Simulation summary

TlGaSeTe (R3m), sheet, 1 layer by PBE+D3(BJ) → formation energy -0.13 eV atom⁻¹
NiCuAl3 (P3m1) by PBE → cell parameter a 4.102 angstrom, unit-cell parameter c 14.81 angstrom
Sc5InN6 (C2/m) by PBEsol → electron band mass 0.26 m_e
Y2Sc3InN6 (Cm), neutral Y-on-Sc antisite (site 3 of 3), 24-atom cell, from the pure elements by PET-OMat-S (machine-learned potential) → formation energy 0.31 eV
rock-salt LaAs (Fm-3m, #225) by r²SCAN+D3(BJ) (remark: doubtful: the gap is so narrow that the bands may be crossed or inverted) → calculated direct band gap 0.403 eV
Pb4MoWO10 (Cm, #8) by PBE → m_h* (harmonic average over directions) 2.415 m_e, energy relative to the composition-weighted average of Pb2MoO5 and Pb2WO5 in their C2/m forms 0.067 meV atom⁻¹
YGaSc4N6 (P2/m, #10), neutral point defect Vac_N (site 2 of 4), 24-atom cell by PBE → mean radial displacement of the defect's first coordination shell (positive outward) 0.076 angstrom, maximum host-atom displacement 0.178 angstrom
TiTaSiGe (Pmn2_1, #31) by PET-OMat-S (machine-learned potential) (remark: without LO-TO splitting) → highest-frequency Γ mode without LO–TO splitting 390 1/cm